Simulation summary

formula  symmetry  system  functional  lowest optical phonon at the zone centre (negative if imaginary) [cm⁻¹]
Cu3Co  Pmm2  -  PET-OMat-S (machine-learned potential)  107.3
Ca3SeTe2  P-6m2, #187  -  DFT (PBE)  54.82
Ag3NO4  P-43n  -  SevenNet-l3i5 (machine-learned potential)  -72.60
ordered W0.5Mo0.5O3  P4mm, #99  under an applied pressure of 1.5 GPa  MACE-MPA-0 (machine-learned potential)  -101.4